With r2SCAN+rVV10 with independent particles and HSE06's gap, we obtain for antimonselite (diantimony triselenide) (geometry from r2SCAN plus rVV10 nonlocal correlation) (remark: at long wavelengths) an optical index n of 3.89 and an optical anisotropy Δn of 0.682. Measurements on Sb2Se3 (Pnma) find a refractive index of 5.132 (at 633 nm, crystalline state, ellipsometry).
Calculations on wolframite-type manganese(II) molybdate (DFT+U geometry obtained with the r2SCAN functional) with HSE (remark: on the structure from r²SCAN+U, of the electrons alone, at long wavelengths) yield an optical index n of 2.35 and an optical anisotropy Δn of 0.223. Experiment gives MnMoO4 (C2/m) a refractive index of 2.11 (mean index, strongly birefringent).